Simulation summary

Q: What does HSE give for SrCO3 [C2/m]?
A: The smallest separation between any strontium atom and another atom is 2.430 Å.